Computed values

Task: estimate the DFT-r2SCAN result for Hf5Ga3S in P6_3/mcm.
Answer: plasma frequency 2.45 eV, rms band velocity at the Fermi level 2.79 ×10⁵ m/s, resistivity–mean free path product (ρλ) 25.1 ×10⁻¹⁶ Ω m², plasma frequency along the direction where it is lowest 2.31 eV, plasma frequency along the direction where it is highest 2.70 eV and ρλ product along the best axis 20.4 ×10⁻¹⁶ Ω m²

Q: What does DFT-r2SCAN give for BaMgSi2 in Pnma?
A: The plasma frequency is 1.95 eV, the rms band velocity at the Fermi level is 4.36 ×10⁵ m/s, the resistivity–mean free path product (ρλ) is 63.0 ×10⁻¹⁶ Ω m², the plasma frequency along the direction where it is lowest is 0.92 eV, the plasma frequency along the direction where it is highest is 3.06 eV and the ρλ product along the best axis is 28.1 ×10⁻¹⁶ Ω m².

Q: What does DFT-r2SCAN give for Sr3Ta5O15 in P4/mbm?
A: The plasma frequency is 2.21 eV, the rms band velocity at the Fermi level is 4.67 ×10⁵ m/s, the resistivity–mean free path product (ρλ) is 49.3 ×10⁻¹⁶ Ω m², the plasma frequency along the direction where it is lowest is 1.22 eV, the plasma frequency along the direction where it is highest is 3.42 eV and the ρλ product along the best axis is 21.8 ×10⁻¹⁶ Ω m².

Q: What does DFT-r2SCAN give for Ru2HfSn in P4/mmm?
A: The plasma frequency is 0.82 eV, the rms band velocity at the Fermi level is 2.83 ×10⁵ m/s, the resistivity–mean free path product (ρλ) is 276 ×10⁻¹⁶ Ω m², the plasma frequency along the direction where it is lowest is 0.77 eV, the plasma frequency along the direction where it is highest is 0.92 eV and the ρλ product along the best axis is 161 ×10⁻¹⁶ Ω m².

Task: estimate the DFT-r2SCAN result for MnSc3Hf3N8 in R-3m.
Answer: plasma frequency 3.47 eV, rms band velocity at the Fermi level 6.94 ×10⁵ m/s, resistivity–mean free path product (ρλ) 29.0 ×10⁻¹⁶ Ω m², plasma frequency along the direction where it is lowest 3.43 eV, plasma frequency along the direction where it is highest 3.53 eV and ρλ product along the best axis 27.9 ×10⁻¹⁶ Ω m²

Task: estimate the DFT-r2SCAN result for Rh18Zn11B8 in P4/mbm.
Answer: plasma frequency 3.44 eV, rms band velocity at the Fermi level 4.60 ×10⁵ m/s, resistivity–mean free path product (ρλ) 20.1 ×10⁻¹⁶ Ω m², plasma frequency along the direction where it is lowest 1.87 eV, plasma frequency along the direction where it is highest 5.33 eV and ρλ product along the best axis 8.56 ×10⁻¹⁶ Ω m²

Task: estimate the DFT-r2SCAN result for Ba6RhPt2 in Pnnm.
Answer: plasma frequency 1.66 eV, rms band velocity at the Fermi level 2.79 ×10⁵ m/s, resistivity–mean free path product (ρλ) 52.8 ×10⁻¹⁶ Ω m², plasma frequency along the direction where it is lowest 1.09 eV, plasma frequency along the direction where it is highest 1.93 eV and ρλ product along the best axis 39.1 ×10⁻¹⁶ Ω m²

Q: What does DFT-r2SCAN give for Y2RhIr3Ga4 in P-4m2?
A: The plasma frequency is 4.06 eV, the rms band velocity at the Fermi level is 5.16 ×10⁵ m/s, the resistivity–mean free path product (ρλ) is 16.1 ×10⁻¹⁶ Ω m², the plasma frequency along the direction where it is lowest is 3.24 eV, the plasma frequency along the direction where it is highest is 4.42 eV and the ρλ product along the best axis is 13.4 ×10⁻¹⁶ Ω m².

Q: What does DFT-r2SCAN give for wilkmanite (Ni3Se4) in C2/m?
A: The plasma frequency is 3.32 eV, the rms band velocity at the Fermi level is 4.18 ×10⁵ m/s, the resistivity–mean free path product (ρλ) is 20.8 ×10⁻¹⁶ Ω m², the plasma frequency along the direction where it is lowest is 3.18 eV, the plasma frequency along the direction where it is highest is 3.54 eV and the ρλ product along the best axis is 18.8 ×10⁻¹⁶ Ω m².

Q: What does DFT-r2SCAN give for Ca2Pt4GeSb3 in P-4m2?
A: The plasma frequency is 4.61 eV, the rms band velocity at the Fermi level is 5.89 ×10⁵ m/s, the resistivity–mean free path product (ρλ) is 14.8 ×10⁻¹⁶ Ω m², the plasma frequency along the direction where it is lowest is 3.74 eV, the plasma frequency along the direction where it is highest is 4.99 eV and the ρλ product along the best axis is 12.9 ×10⁻¹⁶ Ω m².

Q: What does r2SCAN+rVV10 give for NiVSe4 in Cm?
A: The plasma frequency is 2.41 eV, the rms band velocity at the Fermi level is 3.36 ×10⁵ m/s, the resistivity–mean free path product (ρλ) is 31.4 ×10⁻¹⁶ Ω m², the plasma frequency along the direction where it is lowest is 1.92 eV, the plasma frequency along the direction where it is highest is 2.64 eV and the ρλ product along the best axis is 24.3 ×10⁻¹⁶ Ω m².

Task: estimate the r2SCAN+rVV10 result for BiIn2SnTe4 in P2/m.
Answer: plasma frequency 3.76 eV, rms band velocity at the Fermi level 6.78 ×10⁵ m/s, resistivity–mean free path product (ρλ) 24.8 ×10⁻¹⁶ Ω m², plasma frequency along the direction where it is lowest 3.70 eV, plasma frequency along the direction where it is highest 3.84 eV and ρλ product along the best axis 24.2 ×10⁻¹⁶ Ω m²